Simulation summary

[r²SCAN+rVV10] Ba2C2I (P-1) (remark: metallic, and in good metals electrons carry most of the heat): Pugh ratio (K/G) = 2.12, vl = 3.34 km/s, shear sound velocity = 1.80 km/s, average sound velocity = 2.01 km/s, Debye temperature = 192 K, minimum lattice contribution to the thermal conductivity = 0.40 W/mK
[r2SCAN meta-GGA] SnGeF6 (Fm-3m): Pugh ratio (K/G) = 3.76, vl = 4.79 km/s, shear sound velocity = 2.12 km/s, average sound velocity = 2.39 km/s, Debye temperature = 270 K, minimum lattice contribution to the thermal conductivity = 0.72 W/mK